## orthorhombic indium aluminum arsenide InAl$_2$As$_3$ (space group Imm2), -2.4% biaxial strain parallel to (001)
DFT (PBEsol) results
calculated electronic band gap: 1.08 eV

## Ba2O5I (space group C2)
RPA@r2SCAN results
formation energy: -1.77 eV per atom

## cubic silver tetracyanoborate (space group P$\bar{4}$3m)
r2SCAN meta-GGA results
lattice parameter a: 5.743 Å
density: 1.952 g/cm^3
mean nearest-neighbour distance: 1.303 Å
min. C–1NN distance: 1.150 Å
longest C bond length in the first coordination shell: 1.150 Å
lab value: a = 5.732 Å (cubic), density = 1.964 g/cm³ (cubic, X-ray density)

## tetragonal intermetallic BaScSn (space group P4/nmm)
DFT (PBEsol) results
remark: without LO-TO splitting
top zone-centre optical mode: 207 cm^-1